Simulation summary

Formula & Symmetry & System & Functional & Result \\
\hline
InAl2Bi3 & Imm2 & on the lattice of InAl2Sb3 & r²SCAN & nearest-neighbor distance averaged over all atoms 2.697 Å; average distance from the Bi site to its 4 nearest neighbors 2.729 Å \\
Li2 O4 Pb1 Zn1 & I-42m & keeping the Li$_2$CdPbO$_4$ lattice & HSE06 & nearest-neighbor distance averaged over all atoms 2.051 Å; average distance from the Zn site to its 4 nearest neighbors 2.042 Å \\